First-principles data

* MgPd<sub>5</sub>Al<sub>4</sub> (P4/mmm), (110) surface, d<sub>slab</sub> = 8.6 Å: r2SCAN+SOC (remark: doubtful: it includes the strain energy of another functional's geometry) surface energy 1.33 J/m²